Calculated properties

r²SCAN run on monoclinic Ag2In2TeS3 (space group C2, #5), (20-1) facet finished: surface energy = 0.3 J/m2
r²SCAN run on tetragonal ordered Cd0.2Zn0.8Se (space group I-4m2, #119) finished: binding energy of a hydrogen-like donor = 18.3 meV, orbital radius of a hydrogen-like donor = 40.4 Å, static permittivity that screens a point charge = 9.7
r²SCAN run on cubic Cd2TiO4 (space group Fd-3m, #227), neutral cadmium vacancy finished: change of the net moment by a vacancy = 0.00 μB
r²SCAN run on orthorhombic ScZr2Ni (space group Cmcm, #63) finished: density = 5.97 g/cm³, energy above competing phases = 52 meV/atom, cohesive energy = 5.23 eV/atom, states at Fermi level = 0.93 per eV per atom
r²SCAN run on monoclinic cesium hexachlorotungstate(V) (space group C2/c, #15) finished: shear modulus = 5 GPa, Young's modulus = 13 GPa
r²SCAN run on cubic Sc3AuN (space group Pm-3m, #221) (remark: the magnetic order is undecided) finished: largest atomic moment = 0.08 μB, magnetisation = 0.10 T, size of the spin polarisation at Fermi level = 68 %, lead of parallel spins over the best other order = 4 meV per magnetic atom
GGA-PBEsol run on orthorhombic Zr5RuSb2 (space group Pbcn, #60), (010) facet finished: work function = 3.9 eV
r²SCAN run on hexagonal ScHfSn (space group P63/mmc, #194) finished: largest atomic moment = 0.27 μB, magnetisation = 0.12 T, size of the spin polarisation at Fermi level = 18 %, lead of parallel spins over the best other order = 5 meV per magnetic atom
r2SCAN+rVV10 run on L10 PtZn (space group P4/mmm, #123) finished: magnetic moment = 0.0 μB/atom
r²SCAN run on orthorhombic SrAg2GeS4 (space group I222, #23) finished: electronic permittivity by r2SCAN = 6.08
r²SCAN run on orthorhombic KGd2CuS4 (space group Cmcm, #63) finished: volume = 23 Å³/atom
r²SCAN run on Cu2Al2Te3S (space group C2), (101) surface finished: surface energy = 0.4 J/m2
G0W0@r2SCAN (with r2SCAN's spin-orbit coupling added) run on Sr2Bi2O2S3 (space group C2/m) finished: theoretical least direct gap by G0W0 with spin-orbit coupling = 2.05 eV, theoretical excess of the least direct gap over the band gap by G0W0 with spin-orbit coupling = 0.09 eV
r²SCAN run on trigonal PbTiTeO6 (space group P312, #149) finished: bulk modulus = 105 GPa
r²SCAN run on orthorhombic Ca3Pd4As4 (space group Immm, #71), (001) facet finished: surface energy = 0.8 J/m2
r²SCAN run on orthorhombic BaTbAgTe3 (space group Cmcm, #63), (130) facet finished: surface energy = 0.4 J/m2